Computed values

Calculations on the (010) surface of Co2V2O7 in C2/m (4.2 Å film) with r2SCAN+rVV10 yield a magnetic moment of 0.55 μB per atom. With BEEF-vdW, we obtain for NbRhCoGa (110) in F-43m (film 8.6 angstroms in thickness) a magnetic moment of 0.08 μB per atom. Calculations on a (110)-oriented slab of Fe4IrAl5 (approximately 8 Å thick) with BEEF-vdW yield a magnetic moment of 0.55 μB per atom. Calculations on CoCrP2 (001) in P21/m (film 5.8 angstroms in thickness) with r2SCAN+SOC yield a magnetic moment of 0.73 μB per atom. With r2SCAN+rVV10, we obtain for Rh4Co (11-20) in R-3m (film 5.3 angstroms in thickness) a magnetic moment of 1.33 μB per atom. Calculations on a (010)-oriented slab of LuYO4 (thickness: approx. 7 Å, indexing: ordered cell, substitution: Dy for outermost Lu) with HSE06 hybrid DFT yield a magnetic moment of 0.42 μB per atom. Calculations on KCrS2 in P-3m1 with HSE06 hybrid DFT yield a magnetic moment of 0.75 μB per atom. Calculations on a (100)-oriented slab of LaCoNiP2 (thickness ≈ 8 Å, Gd substituted for the outermost La) with DFT (PBEsol) yield a magnetic moment of 0.72 μB per atom. With r2SCAN meta-GGA, we obtain for V3Cr5C4O4 in Cm (remark: doubtful: the cells may be in different spin or electronic states, so their differences needn't come from the stated change) a magnetic moment of 0.63 μB per atom. Calculations on Cr2Co5Ir in I4/mmm with BLYP yield a magnetic moment of 0.14 μB per atom. With GAM, we obtain for Rh3Co7 (010) in Amm2 (film 12.8 angstroms in thickness) a magnetic moment of 1.57 μB per atom. Calculations on a (100) film of Fe2CoPdNi2 (about 11 Å thick (on the ordered crystal's own axes), with Ir for the outermost Ni) with DFT (PBEsol) yield a magnetic moment of 1.45 μB per atom. Calculations on a sheet of CoBr2 in P-3m1 (2 layers) with rVV10 yield a magnetic moment of 1.00 μB per atom. With PBEsol+SOC, we obtain for Co3Si in Pmmn a magnetic moment of 0.75 μB per atom. Calculations on TbNi2B2C (100) in I4/mmm (film 7.0 angstroms in thickness) with DFT (PBEsol) yield a magnetic moment of 0.96 μB per atom. Calculations on MgRuO4 in I41/a with HSE06 hybrid DFT yield a magnetic moment of 0.33 μB per atom. Calculations on a (11-20) film of RhCo3Pt (about 8 Å thick, with Ni for the outermost Rh) with HSE06 hybrid DFT yield a magnetic moment of 1.52 μB per atom. Calculations on Fe2Co2Ni (100) in I4mm (film 7.4 angstroms in thickness) with DFT (PBEsol) yield a magnetic moment of 1.86 μB per atom. With r2SCAN meta-GGA, we obtain for VNi5As in P4/mmm a magnetic moment of 0.20 μB per atom. Calculations on MgV4S8 (001) in F-43m (film 14.6 angstroms in thickness) with r2SCAN meta-GGA yield a magnetic moment of 0.46 μB per atom. Calculations on MnCo4Al5 (110) in P4/mmm (film 8.0 angstroms in thickness) with optPBE-vdW yield a magnetic moment of 0.24 μB per atom. With r2SCAN+rVV10, we obtain for the (11-20) surface of CsCrSe2 in R-3m (7.7 Å film) a magnetic moment of 0.75 μB per atom. Calculations on Fe4CoPt3 (100) in I4/mmm (film 3.8 angstroms in thickness) with r2SCAN meta-GGA yield a magnetic moment of 2.07 μB per atom. Calculations on TaCo4Al3 (100) in I4/mmm (film 10.2 angstroms in thickness) with HSE12 yield a magnetic moment of 0.54 μB per atom.